At the r2SCAN+rVV10 level, the band of the O-H stretch of OH bonded to Ga and Hf (one mode per cell) at the reacting site after the step Hf-O-H* + GaMe3 → Hf-O-GaMe2* + CH4 (earlier: HfCl4 binds at O-H and loses Cl as HCl, then H2O replaces the grafted group's Cl with OH, releasing HCl (three times)) on α-cristobalite SiO2(101) slab bearing 4.9 single silanols (≡Si-OH) per square nanometer of surface (slab model with a cell area of 1.6 nm²) (remark: such values missed their lab check in r2SCAN+rVV10; the product may have lower forms) shows a vibrational frequency in the harmonic approximation of 3864 cm^-1, an anharmonic wavenumber ν̃_anh (Morse approximation) of 3677 cm^-1 and a harmonic wavenumber with deuterium substituted for hydrogen of 2815 cm^-1. According to GGA-PBEsol, the band of the O-H stretch of hydrogen-bonded OH bonded to Ga and In (one mode per cell) at the reacting site before the step O-ZrCl3* + H2O → O-ZrCl2(OH)* + HCl (earlier: ZrCl4 binds at O-H and loses Cl as HCl) on amorphous InGaZnO4 with 6.9 OH per nm² (1.2 nm² cell) (remark: such values missed their lab check in r2SCAN+rVV10; one small patch, and a learned potential made the glass; other bonds also changed, which the equation doesn't show) has a vibrational frequency in the harmonic approximation of 3109 cm^-1. At the RPBE at r2SCAN's lattice level, H_{i}-Sr_{Hf} in ferroelectric orthorhombic HfO2 (charge -3, C1 symmetry, local vibrational mode: the 2nd highest of 3) shows a vibrational frequency in the harmonic approximation of 1282 cm^-1. At the GGA-PBEsol level, the band of the symmetric Ti-N stretch of N bonded to two C and Ti (one mode per cell) at the reacting site after the step Ti(NMe2)4 → Ti(NMe2)3* + NMe2* on Ru(0001) + 1/4 ML O (hcp hollows, 2×2) (slab model with a cell area of 1.0 nm²) (remark: such values missed their lab check in r2SCAN+rVV10; the product may have lower forms) shows a vibrational frequency in the harmonic approximation of 534 cm^-1.